{"compound": "NaMn4O8", "space_group": "P42/m", "system": "element: Na", "method": "HSE06", "mean binding energy of the Na [eV]": 3.18, "mean voltage for removing all the Na [V]": 3.18, "swelling with the Na, against the emptied crystal [%]": 4.0, "calculated band gap with all the Na removed [eV]": 3.06, "largest strain on taking out all its Na [%]": 2.0, "mean voltage of taking out all its Na [V]": 3.18}